Computed values

| Crystal | Space group | System | Functional | Remark | Result |
|---|---|---|---|---|---|
| ordered Sn0.5Ge0.5 | No. 186 | As-on-Ge substitution, 1 of 18 replaced | DFT-LDA | doubtful: it includes the strain energy of another functional's geometry | substitutional energy 0.2 eV |
| As3 N5 | No. 44 | - | optB88-vdW | - | CBM effective mass 0.23 mₑ |
| Ag4 Br5 Na1 | No. 12 | - | GGA-PBE | - | calculated energy gap 1.1 eV |
| Li1 O2 Ti1 | No. 141 | neutral C interstitial, simulation box of 32 atoms | r²SCAN | - | D(E) averaged from about 0.4 eV below to about 0.4 eV above E_F 0.281 states/eV per atom |
| Fe6 Ge2 Si1 Sn3 | No. 156 | - | GGA-PBE | doubtful: it includes the strain energy of another functional's geometry | E_mix (ref. Fe2SnGe and Fe2SnSi, both P-6m2) -6.607 meV atom⁻¹ |
| Ga1 In5 Se5 Te1 | - | 2D sheet | PBE0@PBE | doubtful | ionization potential 6.4 eV |
| HfZr2TiSe8 | P2/m | sheet, 2 layers | r2SCAN+rVV10 | - | calculated direct band gap 0.366 eV |
| Ni1 Si2 Zr1(100) slab | No. 31 | 3.8 Å thick | DFT-LDA | - | work function 4.6 eV |
| B2 Ga4 P5 Sb1 | No. 156 | - | GGA-PBE | - | lattice parameter a 3.738 angstrom; unit-cell parameter c 18.73 angstrom |
| Ga1 In1 O3(0001) slab | No. 148 | 4.8 Å thick | GGA-PBE | - | conduction band minimum below the vacuum level 4.1 eV |
| Cu3 Ni1(110) slab | No. 47 | 8.3 Å thick | GGA-PBE | - | mean nearest-neighbour distance 2.501 angstrom; separation of the film's two opposite outermost atomic planes 6.258 angstrom; minimum nearest-neighbour distance 2.460 angstrom |
| Mg1 O3 Zn2(11-20) slab | No. 156 | 6.5 Å thick | r2SCAN+D3(BJ)-ATM | - | surface formation energy 1.4 J/m2 |
| Pb3SeTe2 | P-3m1 | neutral Pb-on-Te antisite, 24-atom cell, from the pure elements | DFT-LDA | doubtful | formation energy E_f 2.1 eV |
| alpha-molybdic anhydride | No. 62 | 2D sheet, 2-layer-thick film | rev-vdW-DF2 | - | CBM effective mass 0.61 mₑ |
| Li2 S4 Sn1 Zn1 | No. 82 | Ga-on-Sn substitution, 1 of 4 replaced | GGA-PBE | - | lattice parameter a 5.643 angstrom; unit-cell parameter c 10.85 angstrom; ⟨d⟩ from the doped site to its 4 NNs 2.323 angstrom; relative change in volume per atom -1.540 % |
| KLaTi2O6 | I-42m | (100) surface, 5.5 Å film | GGA-PBEsol | - | calculated energy gap 3.1 eV |
| aluminum(III) oxide (Al2O3) | No. 148 | Ge-on-Al substitution (site 2 of 3), 6.25% Ge doping | GGA-PBE | - | lattice parameter a 4.871 angstrom; unit-cell parameter c 13.87 angstrom; ⟨d⟩ from the doped site to its 6 NNs 2.072 angstrom; relative change in volume per atom 3.205 % |
| Cu2Ag2SO | Cmm2 | - | GGA-PBE | - | direction-averaged hole mass m_h (harmonic mean) 0.383 mₑ; highest Gamma-point phonon wavenumber of the calculated cell 579.8 cm^-1 |
| Ta2W | P4/mmm | neutral Ta vacancy (next to 8 W), 24-atom cell, W-rich | GGA-PBE | - | formation energy E_f 4.8 eV |
| cupric selenide (CuSe) | No. 129 | 2D sheet, 4-layer-thick film | PBE+D3(BJ) | - | work function 5.5 eV |
| Ge3 S4 Se4 Ti1 | - | 2D sheet | GGA-PBEsol | doubtful: the cell and its end members may not have kept one structure | ΔE_mix vs. isostructural 2D TiSSe and 2D GeSSe 32.20 meV atom⁻¹ |
| ordered Sn0.5Si0.5SSe | No. 5 | - | PBE0@PBE | - | calculated energy gap 3.3 eV |
| Be1 Mg1 S4 Zn2 | No. 160 | neutral vacant Mg site, 32-site supercell, all Δμ = 0 relative to the elemental phases | GGA-PBEsol | - | formation energy E_f 5.2 eV |
| Ge1 Ni1 Ti1(010) slab | No. 62 | 5.6 Å thick | r²SCAN | - | work function 4.6 eV |
| RuNi | R-3m | (11-20) surface, 6.6 Å film | GGA-PBE | - | D(E) averaged from about 0.2 eV below to about 0.2 eV above E_F 1.850 states/eV per atom |
| palladium diselenide (PdSe2) | No. 205 | (110) face, 6.7 Å thick | r²SCAN | - | D(E) averaged from about 0.2 eV below to about 0.2 eV above E_F 0.573 states/eV per atom |
| chalcostibite copper antimony disulphide(100) slab | - | 9.0 Å thick | PET-OMat-S (machine-learned potential) | - | surface formation energy 0.4 J/m2 |
| marcasite-type ruthenium diarsenide | - | Se-on-As substitution, 1 of 16 replaced | PET-OMAD-S (machine-learned potential) | - | substitutional energy 0.0 eV |
| C3 Hf2 Ti1(110) slab | No. 139 | 11.3 Å thick | r²SCAN | - | D(E) averaged from about 0.2 eV below to about 0.2 eV above E_F 0.133 states/eV per atom |
| tellurium (Te) | - | slab model of the (0001) surface, thickness: approx. 12 Å | HSE03 | - | calculated energy gap 0.4 eV |
| ordered Cd0.5Zn0.5Te | No. 160 | - | DFT-LDA | doubtful: the result may owe much to the strain of another method's geometry | calculated widest band gap in the vicinity of the Fermi level 0.486 eV; calculated HOMO-LUMO gap 0.486 eV |
| As1 Ga6 P5 | No. 156 | neutral vacant P site (site 3 of 5), 36-site supercell, all Δμ = 0 relative to the elemental phases | GGA-PBE | doubtful: it includes the strain energy of another functional's geometry | formation energy E_f 2.9 eV |